{"formula": "extra Bi atom in organosilicate glass (SiCOH) with CH2 as a quarter of its bridges", "case": "charge -1, Fermi level at mid-gap, mean over cells' lowest sites", "xc": "r2SCAN+rVV10 on r2SCAN geometries", "remark": "not checked against measurements; the glass is a bond-switching model", "solution energy (against bulk Bi) [eV]": 3.58, "solution energy (against a free Bi atom) [eV]": 1.03}
{"formula": "bare Ru(0001)", "case": "reaction Ru(EtCp)(NC4H4) → Ru(EtCp)* + NC4H4* (Ru(EtCp)(NC4H4) = (ethylcyclopentadienyl)(pyrrolyl)ruthenium), 1.01 nm² cell, gas at 10 Pa", "xc": "transition-state theory on optB88-vdW//r2SCAN+rVV10", "remark": "r2SCAN+rVV10 missed its lab check on sticking probabilities; a higher saddle may lie on the way; crowded by its periodic images; the adsorbed molecule has a nearly broken bond; the product can fall back, so it assumes a further step that takes 1 s", "log10 of the net rate per site in s⁻¹, ignoring competing reactions (150 °C)": -3.0, "log10 of the net rate per site in s⁻¹, ignoring competing reactions (250 °C)": -2.2, "log10 of the net rate per site in s⁻¹, ignoring competing reactions (350 °C)": -1.6, "log10 of the net rate per site in s⁻¹, ignoring competing reactions (450 °C)": -1.2}
{"formula": "amorphous TiO2 surface with an OH density of 4.1 nm⁻²", "case": "reaction [C4H9S]* + Ru(tmm)(CO)3 → [C4H9S]Ru(tmm)(CO)2* + CO (Ru(tmm)(CO)3 = tricarbonyl(trimethylenemethane)ruthenium) at a full inhibitor layer of butanethiol (bound by BuSH + OH* → C4H9S* + H2O; 2.7 per nm²), less one molecule per cell,, 1.46 nm² cell", "xc": "HSE06-D3(BJ)//r2SCAN+rVV10", "remark": "not checked against measurements; from a constrained structure, not a true saddle; one patch of a glass that a learned potential made", "transition-state energy (relative to the separated reactants) [eV]": 0.35, "activation barrier (from the adsorbed state) [eV]": 1.04}
{"formula": "zinc-blende GaAs", "sg": "F-43m", "case": "P migration by the interstitial mechanism, path: the lowest for long-range travel, charge +1", "xc": "PBEsol", "remark": "a rival form or path lies close; the same calculation in r2SCAN missed its lab check", "migration volume (positive if pressure raises the barrier) [Å³]": -1.0, "slope of the migration barrier with tensile biaxial strain in the (001) plane (minimum over orientations) [meV/%]": -18, "slope of the migration barrier with tensile biaxial strain in the (001) plane (maximum over orientations) [meV/%]": 36, "slope of the migration barrier with tensile strain under uniaxial stress along [110] (minimum over orientations) [meV/%]": -43, "slope of the migration barrier with tensile strain under uniaxial stress along [110] (maximum over orientations) [meV/%]": 35}
{"formula": "exit-channel complex of the gas-phase Nb(CH3O)5 + SiH2Cl2 → Nb(CH3O)4Cl + SiH2ClOCH3 ligand exchange", "case": "singlet", "xc": "PW6B95-D3(BJ)//ωB97X-D3(BJ)", "remark": "not checked against measurements", "enthalpy at 298 K relative to the separated reactants [kJ/mol]": -121.5}
{"formula": "the reaction CHNH2* → NH2* + CH* on Mo(321)", "xc": "optB88-vdW//rev-vdW-DF2", "remark": "the same calculation in rev-vdW-DF2 missed its lab check", "activation barrier from the adsorbed reactant [eV]": 0.60}
{"formula": "bare CoSi2(111), ending in a Si-Co-Si trilayer", "case": "O atom (bonded to C and Si, and to Si of the surface; one of 3 alike) of intact adsorbed Si(OEt)4, coverage 0.91 per nm²", "xc": "r2SCAN+rVV10", "bond length O-C [Å]": 1.47, "bond length O-Si [Å]": 1.87, "bond length O-Si (to the surface) [Å]": 1.80, "height above the adsorbate-free surface's top heavy atom [Å]": 1.7}
{"formula": "a rearranged form of amorphous InGaZnO4 with OH, after replacing 5.2 OH per nm² by Br", "case": "1.16 nm² cell", "xc": "r2SCAN+rVV10", "remark": "a rebuilt layer, which a real surface needn't reach; from a provisional projection; one patch of a glass that a learned potential made", "mean Br-Ga ICOHP (added Br bonded to 1 Ga) [eV]": -6.92, "mean Br-Ga bond order ICOBI (added Br bonded to 1 Ga)": 0.97}
{"formula": "amorphous In-Ga-O with In:Ga = 1:1", "case": "O atom (bonded to 2 In and 2 Ga; 3.49 Å from the defect) at interstitial H (charge -1; as a hydroxyl; nearest metals Ga at 2.5 Å, Ga at 2.5 Å, Ga at 2.5 Å, In at 2.5 Å and Ga at 3.1 Å)", "xc": "HSE06 on r2SCAN geometries", "remark": "such values missed their lab check; a learned potential made the glass; metals trap two of the electrons, and in HSE06 such forms are almost never as stable as charge +1; includes a lasting rearrangement of the glass", "quadrupole coupling C_Q of ¹⁷O [MHz]": -2.48}
{"formula": "aqueous protolysis reaction [Ru(C3H4N2)(H2O)5]³⁺ ⇄ [Ru(C3H4N2)(OH)(H2O)4]²⁺ + H⁺", "case": "ligand, in any protonation state: imidazole", "xc": "ωB97M-V/SMD//B3LYP-D4 with 12 explicit outer waters", "remark": "this method missed its lab check; the method's mean absolute error on like measurements is 1.6 log units", "pKa at 25 °C": -2.8, "standard Gibbs energy of reaction at 25 °C [kJ/mol]": -15.7}
{"formula": "amorphous In-Ga-Zn oxide (In:Ga:Zn = 1:1:4)", "case": "O atom (neighbours Ga at 1.94 Å (which has 4 O), Zn at 2.00 Å (4 O), Zn at 2.03 Å (4 O), Zn at 2.09 Å (4 O); 2.73 Å from the defect) at an O vacancy (charge +1; the missing O was bonded to 1 In, 1 Ga and 2 Zn; nearest metals Ga at 1.8 Å, Zn at 2.2 Å, In at 2.5 Å, Zn at 2.6 Å and Zn at 3.2 Å)", "xc": "r2SCAN", "remark": "a learned potential made the glass; this form is never the stable one in HSE06", "net s spin on the atom (in its PAW sphere) [electrons]": 0.006, "net p spin on the atom (in its PAW sphere) [electrons]": 0.061}
{"formula": "amorphous Ga-Zn-O with Ga:Zn = 1:2", "case": "Zn atom (bonded to 4 O; 3.55 Å from the defect) at an O vacancy (charge 0; the missing O was bonded to 2 Ga and 1 Zn; nearest metals Ga at 1.5 Å, Ga at 1.6 Å, Zn at 2.0 Å, Zn at 2.7 Å and Zn at 3.6 Å)", "xc": "LAK on r2SCAN geometries", "remark": "such values missed their lab check; a learned potential made the glass", "quadrupole coupling C_Q of ⁶⁷Zn [MHz]": -21.1}
{"formula": "gas-phase dissociation TeHMe → TeMe + H", "xc": "CCSD(T)//ωB97X-D3(BJ)", "remark": "not checked against measurements", "bond dissociation energy at 0 K [eV]": 2.68}
{"formula": "Nb2N", "sg": "#162", "case": "diffusion of interstitial Si", "xc": "RPBE on r2SCAN geometries", "remark": "not checked against measurements; a lower, disordered structure isn't counted", "migration barrier (within the (001) plane) [eV]": 2.17, "migration barrier (in all three dimensions) [eV]": 2.66, "solution energy at the highest saddle (against bulk Si) [eV]": 5.37, "energy of the true interstitial above the lowest form, where it takes a host atom's site [eV]": 0.41, "migration barrier as a true interstitial, never resting on a host atom's site [eV]": 1.76}
{"formula": "F adatom on Si-terminated IrSi(011) (b < a < c setting)", "xc": "detailed balance with unit sticking on r2SCAN+rVV10//rev-vdW-DF2", "remark": "the same calculation in rev-vdW-DF2 missed its lab check on binding energies", "log10 of the desorption rate constant in s⁻¹ (200 °C)": -43.3, "log10 of the desorption rate constant in s⁻¹ (300 °C)": -33.2, "log10 of the desorption rate constant in s⁻¹ (400 °C)": -26.1}
{"formula": "splitting of the germanium–hydrogen bond of Ge(SiH3)2(OH)–H (a cluster mimicking SiGe) by the OH⁻ anion in water", "case": "3 further explicit waters, etchant at 1 mol/L, associative path", "xc": "ωB97M-V/SMD//B3LYP-D4", "remark": "this method missed its lab check", "Gibbs energy of the reactant complex relative to the separated reactants (25 °C) [kJ/mol]": 11.9, "Gibbs energy of the first transition state relative to the separated reactants (Ge-O forms and H transfer, 25 °C) [kJ/mol]": 33.2, "Gibbs energy of the first intermediate relative to the separated reactants (adduct, 25 °C) [kJ/mol]": 30.1, "Gibbs energy of the second intermediate relative to the separated reactants (with the bond broken and a new group on the center, 25 °C) [kJ/mol]": 89.9, "Gibbs energy of the third transition state relative to the separated reactants (H transfer, 25 °C) [kJ/mol]": 91.9, "Gibbs energy of the product complex relative to the separated reactants (25 °C) [kJ/mol]": 4.7}